First-principles data

Q: What does DFT-r2SCAN give for a sulfur-on-zinc antisite in zinc-blende ZnS (net charge +2 e) (remark: such values missed their lab check, which had only other elements)?
A: The initial-state S 2p binding-energy shift from the perfect crystal (one atom 0.8 Å from the defect's centre) is 2.52 eV, the initial-state S 2p binding-energy shift from the perfect crystal (one atom 1.5 Å from the defect's centre) is 2.34 eV, the initial-state S 2p binding-energy shift from the perfect crystal (one atom 2.9 Å from the defect's centre) is 1.84 eV, the initial-state S 2p binding-energy shift from the perfect crystal (one atom 3.1 Å from the defect's centre, the lower in value of 2 sorts there) is 0.33 eV, the initial-state S 2p binding-energy shift from the perfect crystal (one atom 3.1 Å from the defect's centre, the higher in value of 2 sorts there) is 0.84 eV and the initial-state Zn 2p binding-energy shift from the perfect crystal (mean over 2 atoms 3.6 Å from the defect's centre) is 1.30 eV.